Computed values

RPBE on rescaled r2SCAN geometries predicts that the Cl_Cu-O_i pair in Cu [Fm-3m] (supercell with 108 lattice sites) (remark: not checked against measurements; only an order of magnitude, with no vibrational entropy) has a log₁₀ K_pair at 100 °C (dilute-limit equilibrium ratio of pair concentration to the product of isolated-solute concentrations, all per host atom) of 6.8 and a log₁₀ K_pair at 400 °C (dilute-limit equilibrium ratio of pair concentration to the product of isolated-solute concentrations, all per host atom) of 4.3.

r2SCAN on r2SCAN+rVV10 geometries gives a surface Co atom (bonded to 7 Si, and to C of the adsorbate; 0.4 Å below the adsorbate-free surface's top heavy atom) beside reacted CF3 (split into CF2 (on Co and Si) and F (on Si)) on bare CoSi2(111), ending in a Si-Co-Si trilayer (coverage 0.91 per nm²) (remark: other products may be lower) an initial-state Bader charge of Co (no core hole) of -0.76 e and a net Bader charge of the core-ionized cobalt atom, core-hole charge included of -0.55 e.

r2SCAN+rVV10 gives Mo at an interstitial site (Mo_i) in α-SnO (remark: the spin is unsure; a lower state may be missing) an unpaired electron number in the q = 0 state of 2 and a Mo site-projected magnetic moment inside the PAW augmentation sphere, defect charge 0 of 2.09 Bohr magnetons.

r2SCAN-D4/SMD//B3LYP-D4 predicts that aqueous-phase scission of the aluminum–antimony bond in Al(OH)2(H2O)-SbH2 (a molecular model for AlSb) by HCl (3 additional explicit water molecules, 1 M preassociated etchant, incoming ligand binds to the metal first) (remark: this method missed its lab check; includes the metal's uptake of water; the metal may hold too few waters) has a Gibbs free energy change from the separated reactants to the product complex at 25 °C of -92.1 kJ/mol.

r2SCAN-D4//ωB97X-D3(BJ) gives the gas-phase dissociation TaF5(OH2) → TaF4(OH2) + F (remark: not checked against measurements) a BDE at 0 K of 6.35 eV.

PBEsol gives interstitial C at the prismatic ⟨a⟩ edge dislocation in Ru [P63/mmc] (Burgers vector 1/3⟨11-20⟩, line along [0001], glide plane (1-100), one defect per 8.5 Å of line) a distance between C and its closest neighboring atom in the bulk of 1.99 Å and a Löwdin charge of C in the bulk of -0.60 e.

B3LYP-D4/C-PCM predicts that the fifth transition state in the aqueous cleavage of the Ge-Sn bond of GeF3-SnH3 (a cluster model of GeSn) by HF (3 further explicit waters, etchant at 1 mol/L, associative path; at this point: H transfer) has a Ge–Sn distance to the leaving group of 5.250 Å and a magnitude of the imaginary vibrational frequency of 1208 1/cm.

r2SCAN+rVV10 gives (Y_Hf, V_O) defect pair at the 180° domain wall parallel to (100) in the polar orthorhombic Pca2₁ phase of HfO2 (X_2^- mode keeps its sign across the DW, polar layers unshifted, q = +1, pair at (0.5, 0, 0.5) and (0.25, -0.25, 0.75) in the nonpolar reference cell, O_3c site, 1 pair/51 Å² of DW) a shortest Y bond length at the most stable site at the domain wall of 2.12 Å, a Bader charge on Y at the lowest-energy domain-wall site of 2.23 e, a minimum Y bond length in the lower-energy domain of 2.10 Å and a Bader charge on Y in the energetically favored domain of 2.22 e.

r2SCAN gives the (115)[1-10] symmetric tilt grain boundary in MoSi2 with the C11b structure a r_max of interstitial sites (site centre to nearest nucleus) of 2.04 Å.

HSE06 predicts that Hf2CuSb3 [P-4m2] (DFT-r2SCAN optimised crystal structure) has a mean Fermi velocity v_F of 6.99 ×10⁵ m/s.

r2SCAN+rVV10 predicts that the reaction Ru(tmm)(CO)3 → Ru(tmm)(CO)2* + CO (Ru(tmm)(CO)3 = tricarbonyl(trimethylenemethane)ruthenium) at a full inhibitor layer of aniline (bound by aniline + OH* → C6H6N* + H2O; 3.9 per nm²) on amorphous Ta2O5 with 4.7 OH/nm² (1.27 nm² of surface per supercell) (remark: not checked against measurements; from a constrained structure, not a true saddle; one patch of a glass that a learned potential made; the slab has a lower form) has a ΔE‡ relative to the separated reactants of 3.50 eV, an E_a from the adsorbed state of 4.06 eV and a transition-state energy difference between the inhibited and uninhibited surfaces (inhibited − uninhibited, each at its best site) of 2.81 eV.

CCSD(T)//PBE0-D3(BJ) gives the gas-phase reaction As(NEt2)3 → As(NHEt)(NEt2)2 + C2H4 (remark: not checked against measurements) an enthalpy of reaction at 298 K of 70.7 kJ/mol.

r2SCAN on r2SCAN+rVV10 geometries gives a C atom (bonded to 3 H and Si; one of 9 alike) of gaseous tris(trimethylsilyl)antimony (Sb(SiMe3)3) (isolated gas-phase molecule) an initial-state Bader charge of C (no core hole) of -0.65 e, a net Bader charge of the core-ionized carbon atom, core-hole charge included of -1.36 e and an initial-state C 1s CLS range over like atoms (max − min) of 0.09 eV.

r2SCAN predicts that a defect pair of a vacant O site and Mg replacing Ti (Va_O–Mg_Ti) in anatase (TiO2) (lowest-energy configuration for each charge state) (remark: not checked against measurements) has a lowest eigenvalue of the elastic dipole tensor in charge state 0 (positive for lattice expansion) of 2.8 eV, a second-largest principal component of the elastic dipole tensor for charge state 0 (positive if the defect expands the lattice) of 4.9 eV and a largest eigenvalue of the defect force-dipole tensor at charge 0 (positive when the defect expands the lattice) of 8.7 eV.

r2SCAN ΔSCF predicts that a defect pair of substitutional Sb and substitutional C (Sb_Si–C_Si) in c-Si (charge -1, atom: Si with 3 Si at 2.32 to 2.34 Å and 1 Sb at 2.56 Å, 2.6 Å from the defect) (remark: such values missed their lab check; one k-point can split like atoms by about 0.3 eV; the frozen core may make Si's shifts 10 to 20% too large) has a Si 2p binding energy shift with respect to the pristine bulk of -0.30 eV, an initial-state contribution to the Si 2p core-level shift relative to the perfect crystal of -0.19 eV and a screening contribution to the Si 2p binding-energy shift with respect to the pristine crystal of -0.11 eV.

CCSD(T)//ωB97X-D3(BJ) gives the gas-phase dissociation Te(iPr)F → Te(iPr) + F (remark: not checked against measurements; a structure keeps a stray imaginary mode) a BDE at 0 K of 3.61 eV.

r2SCAN ΔSCF predicts that an O atom (of a hydroxyl; neighbours Ga at 1.94 Å (which has 4 O), In at 2.29 Å (5 O), In at 2.59 Å (6 O); H at 0.976 Å; 0.98 Å from the defect) at an O vacancy holding two H (charge +2; as one H on metal and a hydroxyl; the missing O was bonded to 2 In, 1 Ga and 1 Zn; nearest metals Ga at 1.9 Å, Zn at 2.1 Å, In at 2.3 Å, In at 2.5 Å and Zn at 3.3 Å) in amorphous InGaZnO4 quenched at 3 K/ps (remark: a learned potential made the glass; without the cell's charged background, about 0.2 eV higher per unit of positive charge) has an O 1s XPS binding energy shift vs. the mean over O atoms in the defect-free film of 1.95 eV.

r2SCAN+rVV10 gives a shorted capacitor of wurtzite AlN (0001) between TiN(110) electrodes (8 cation planes thick, rock-salt TiN strained to fit the film, abrupt single-domain model, at the interface that the polarization points toward) (remark: not checked against measurements; the electrode is strained by up to 6.0%) a surface density of contacts between the film's N and the electrode's Ti of 3.6 per nm², a minimum distance between N in the film and Ti in the electrode of 2.59 Å and a mean contact distance between the film's nitrogen and the electrode's titanium atoms of 2.63 Å.

DD-PBE0 predicts that a single F-for-O substitution in an amorphous oxide with cation composition In:Ga:Zn = 1:3:2 (O site, d(Ga–O) = 1.87, 1.87, 1.88 Å in the defect-free cell, E_F = E_CBM, chemical potentials from ½F2 and ½O2) (remark: a learned potential made the glass; not checked against measurements; one site in one model) has an E_form, charge state +1 of 0.96 eV and an E_form, charge state -1 of 1.19 eV.

PBE0-D3(BJ)//ωB97X-D3(BJ) predicts that the gas-phase dissociation GaCl2(OH) → GaCl(OH) + Cl (remark: not checked against measurements) has a BDE at 0 K of 4.13 eV.

PBE0-D3(BJ)//ωB97X-D3(BJ) gives the prereaction complex for the ligand exchange BCl3(g) + Al(C2H5)3(g) → BCl2CH2CH3(g) + Al(C2H5)2Cl(g) (spin multiplicity 1) (remark: not checked against measurements) an enthalpy minus the summed enthalpies of the isolated reactants, all at 298 K of -20.7 kJ/mol.

harmonic transition-state theory on optB88-vdW//rev-vdW-DF2 predicts that C2H4(ads) → 2 CH2(ads) on PtSi(011) (Si termination, cell axes b < a < c) (remark: the same calculation in rev-vdW-DF2 missed its lab check on barriers) has a log10 of the forward rate constant in s⁻¹ at 200 °C of -8.3, a log10 of the forward rate constant in s⁻¹ at 300 °C of -4.3, a log10 of the forward rate constant in s⁻¹ at 400 °C of -1.5, a log10(k_rev/s⁻¹) at 300 °C, per site at unit coverages of 6.7 and a common logarithm of the reaction probability per molecule striking the surface from the gas at 300 °C of -6.5.

r2SCAN+rVV10 predicts that the 180° DW on (10-10) in wurtzite-type ZnS (zigzag 180° wall with IDB* atomic structure, -4% biaxial strain ⊥ P_s) (remark: not checked against measurements) has a γ_DW of 227.9 mJ/m², an activation energy per unit area for moving the entire domain wall one step of 350.5 mJ/m², a lattice depinning field of the domain wall moving as a whole, 0 K of 33 MV/cm and a polarisation change across the domain wall of 144.7 μC/cm².

rev-vdW-DF2//r2SCAN+rVV10 predicts that the etch step (*O)2SiF2 + CH3F(g) → (*O)SiF3 + *OCH3 (CH3F breaking the Si-O back bond) on hydroxylated (0001) surface of α-quartz SiO2 with 9.7 geminal Si-OH groups per nm² (simulation box with 1.44 nm² in-plane area) (remark: r2SCAN+rVV10 missed its lab check on barriers) has an energy barrier from the adsorbed reactants to the transition state of 3.13 eV, a saddle-point energy relative to the separated-reactant asymptote of 2.73 eV and a reverse barrier from an intermediate of 1.26 eV.

r2SCAN gives the Ga vacancy in monoclinic Ga2O3 (octahedrally coordinated Ga site, q = -3) (remark: a lower structure may have been missed; this charge state may not be the stable one) a shortest vacancy–O distance of 1.97 Å, a radial distance r from the vacancy to the 2nd nearest of its neighbouring O atoms of 2.21 Å, a d(vac–O) for the 3rd–4th nearest O atoms of 2.28 Å and a d(vacancy–O) for the 5th–6th closest O of 2.31 Å.

PBE0-D3(BJ)/SMD//B3LYP-D4 predicts that F⁻-mediated splitting of Si(OH)F2-OSiH3 (SiO2 model cluster) at its Si–O bond under aqueous conditions (1 further explicit water, etchant at 1 mol/L, associative path) (remark: this method missed its lab check; the change with temperature is unreliable; with so few waters the separated reactants lie too high, so the etchant seems too reactive) has a log₁₀(k_TST/s⁻¹) per bond (80 °C, [etchant] = 1 M) of 2.0.

r2SCAN+rVV10 predicts that t-phase HfO2 (P42/nmc) with 6.25% Al (cation-site basis) and 1.56% compensating O vacancies (O-site basis) (polar-phase (001) in-plane lattice, ε_∥ = -3%, this phase in its lowest-energy epitaxial orientation, single quasirandom Hf30Al2O63 supercell) (remark: the tetragonal cell is distorted, and is tetragonal only on average) has a volume per cation of 32.14 Å³ and a (σ_xx + σ_yy)/2 with z along the plane normal, tensile positive of -10.1 GPa.

PBE0-D3(BJ)//ωB97X-D3(BJ) gives the gas-phase electron-impact dissociative ionization GeH2Br + e⁻ → GeH2⁺ (weakly bound complex) + Br + 2e⁻ (remark: not checked against measurements) an E_th (thermochemical, 0 K) of 11.41 eV.

ωB97M-V//r2SCAN+rVV10 predicts that bis(cyclopentadienyl)dimethylhafnium adsorbed on amorphous Al2O3 with 7.2 OH/nm² (1.11 nm² of surface per supercell) (remark: not checked against measurements; includes a surface proton's move; one patch of a glass that a learned potential made; the slab has a lower form) has an adsorption energy of the intact molecule, negative when bound of -1.10 eV.

LAK on r2SCAN geometries gives an O atom (neighbours In at 2.01 Å (which has 5 O), In at 2.12 Å (4 O), In at 2.15 Å (6 O); 3.02 Å from the defect) at an O vacancy (charge 0; the missing O was bonded to 3 In and 1 Ga; nearest metals In at 1.8 Å, Ga at 1.9 Å, In at 2.6 Å, In at 3.4 Å and In at 3.6 Å) in amorphous In-Ga-Zn oxide (In:Ga:Zn = 2:1:1) (remark: such values missed their lab check; a learned potential made the glass) a ¹⁷O quadrupole coupling C_Q (eQV_zz/h) of 4.05 MHz and an asymmetry parameter of the nuclear quadrupole interaction of 0.41.

LDA on r2SCAN+rVV10 geometries gives Sc dopant on the Hf site at the 180° (100) domain wall in orthorhombic Pca2_1 HfO2 (with the tetragonal pattern reversed and the polar layers in register, charge -1, defect at (0, 0, 0) of the non-polar parent's cell, one defect per 51 Å² of wall) (remark: not checked against measurements; uncorrected for its images' field, which can attract the wall) a defect binding energy at the domain wall, where positive values favor binding of 0.084 eV and an absolute domain-to-domain energy difference of the defect of 0.000 eV.

RPBE gives diffusion of the Al vacancy along the (211) twin boundary in θ-CuAl2 (remark: not checked against measurements) a point-defect segregation energy from bulk CuAl2 (negative if exothermic) of -0.59 eV.